Simulation summary

Q: What does r²SCAN+rVV10 give for a ferroelectric o-phase (Pca21) Hf$_{0.5}$Zr$_{0.5}$O$_2$ (001) layer between two grounded Mo (110) contacts (8 cation planes thick, ordered alloy, bcc Mo strained to fit the film, abrupt single-domain model, polarization counted from cubic fluorite, polarized from bottom to top, with one O vacancy between cation planes 3 and 4 from the bottom, on a site that is fourfold in the bulk, one per 79 Å², neutral cell) (remark: not checked against measurements)?
A: The distance from the vacancy to the nearest Zr atom after relaxation is 2.10 Å, the distance from the vacancy to the nearest O atom after relaxation is 2.44 Å and the distance from the vacancy to the nearest Hf atom after relaxation is 2.22 Å.